1. Ag2CdSiSSe3 (space group Cm, monoclinic), (001)-plane biaxial strain: +2%: r²SCAN volume 25.1 Å3/atom
2. LiCuGa2Se4 (space group I-42m, tetragonal): WC hole eff. mass (directional harmonic avg.) 0.287 mₑ